DFT results

formula  system  functional  remark  net spin on all the O atoms [electrons]  net spin on all the Zr atoms [electrons]
monoclinic ZrO₂  Zr-site vacancy (V_Zr), -1 charge state, S = 1/2, symmetry close to C1  HSE06  the state is in doubt  1.00  0.00